Calculated properties

When a surface O atom (bonded to Si, and to Si of the adsorbate; 0.3 Å below the adsorbate-free surface's top heavy atom) beside the adsorbed product of the step O-SiH3* + N2H4 → O-SiH2(NHNH2)* + H2 (earlier: SiH3(NiPr2) binds at O-H and loses NiPr2 as HNiPr2) on low-cristobalite SiO2 (101) facet terminated by single silanols at 4.9/nm² (at a coverage of 0.61/nm²) is calculated with r2SCAN ΔSCF on r2SCAN+rVV10 geometries (remark: its lab check passed, but had no case like this; the product may have lower forms), the core-level O 1s binding energy (from the vacuum level of the adsorbate-free surface, calibrated to one measured line) is 537.83 eV, the core-level O 1s binding-energy shift (relative to the substrate's own line) is -0.14 eV, the initial-state part of the O 1s shift (relative to the substrate's own line) is -0.11 eV and the final-state (screening) part of the O 1s shift (relative to the substrate's own line) is -0.03 eV.